Formula; Method; Remark; Result; lab value
ML TiS3/Ti3C2Cl2 interface; r2SCAN+rVV10 with HSE06 band edges; this method failed a lab check: a barrier's change between two contacts, against spectra; "n-type SBH 0.340 eV; p-type SBH 0.775 eV"; -
Fm-3m Pt(110) on P-4m2 Si3Ge(112) [diamond structure (110)]; r2SCAN+rVV10; -; "shortest interatomic distance across the interface 2.29 Å; interfacial dipole energy 0.467 eV"; -
NaYS2 (10-14) [R-3m]/TaON (111) [P21/c] heterojunction; r2SCAN+rVV10 with HSE06 band edges; -; "valence band step from TaON to NaYS2 0.916 eV; conduction band step from TaON to NaYS2 1.02 eV"; -
a-Al2O3 covered by BiZr; r2SCAN with HSE06 band edges; "a learned potential made the glass; doubtful"; p-type SBH 4.33 eV; -
MoTe2/HfS3 heterobilayer; HSE06 with r2SCAN's spin-orbit shift; -; "calculated band gap of HfS3 1.94 eV; calculated band gap of MoTe2 1.37 eV"; -
I-42d AgAlSe2(110) on R-3m RbTbSe2(10-11); r2SCAN+rVV10; -; "separation work 0.502 J m⁻²; shortest interatomic distance across the interface 2.38 Å; interfacial dipole energy 1.97 eV"; -
film of Pd16S7 (110) [I-43m] on MoP (10-11) [P-6m2]; r2SCAN+rVV10; -; "separation work 3.13 J m⁻²; shortest interatomic distance across the interface 2.23 Å; contact potential Vc 0.479 eV"; -
GaAs0.25Sb0.75/In0.625Ga0.375As on InP(001); HSE06 + SOC; -; "conduction band step from GaAs0.25Sb0.75 to In0.625Ga0.375As -0.683 eV; valence band step from In0.625Ga0.375As to GaAs0.25Sb0.75 0.584 eV; calculated band gap of GaAs0.25Sb0.75 0.634 eV; calculated band gap of In0.625Ga0.375As 0.536 eV"; -
Rh2S3 (100) [Pbcn]/Si (100) [Fd-3m] heterojunction; r2SCAN+rVV10 with HSE06 band edges; -; "valence band step from Si to Rh2S3 -0.182 eV; conduction band step from Si to Rh2S3 -0.152 eV"; -
WSe2 (0001) [P63/mmc]/Li2Se (111) [Fm-3m] heterojunction; r2SCAN+rVV10 with HSE06 band edges; -; "valence band step from Li2Se to WSe2 0.0420 eV; conduction band step from Li2Se to WSe2 -2.22 eV"; -
Pt3Te4 (0001) [R-3m]/Mg4Ta2O9 (0001) [P-3c1] contact; r2SCAN+rVV10 with HSE06 band edges; this method failed a lab check: a barrier's change between two metals on one substrate; "n-type SBH 4.07 eV; p-type SBH 1.82 eV"; -
Ag (110) [Fm-3m]/CuInO2 (01-12) [R-3m] contact; r2SCAN+rVV10 with HSE06 band edges; this method failed a lab check: a barrier's change between two metals on one substrate; "n-type SBH 0.401 eV; p-type SBH 1.29 eV"; -
film of TbTe (100) [Fm-3m] on ScAl3 (100) [Pm-3m]; r2SCAN+rVV10; -; "separation work 1.21 J m⁻²; shortest interatomic distance across the interface 2.92 Å; contact potential Vc -1.05 eV"; -
LaZn (110) [Pm-3m]/RuSi (110) [P213] contact; r2SCAN+rVV10 with HSE06 band edges; this method failed a lab check: a barrier's change between two metals on one substrate; "n-type SBH 0.444 eV; p-type SBH 0.252 eV"; -
Au (111) on α-cristobalite-structured SiO2 (001); r2SCAN+rVV10 with HSE06 band edges; -; n-type SBH 3.84 eV; Au on SiO2 (amorphous): Schottky barrier for electrons = 4.1 eV (film, metal Fermi level to oxide conduction band edge)
I-4 ZnGa2Se4(001) on P42/nmc HfO2(001); r2SCAN+rVV10; -; "separation work 0.757 J m⁻²; shortest interatomic distance across the interface 1.89 Å; interfacial dipole energy 1.07 eV"; -